Computed values

Within HSE06 hybrid DFT, Cs4S11Ta2 (Pca21, orthorhombic) is found to have a calculated bandgap of 2.6 eV.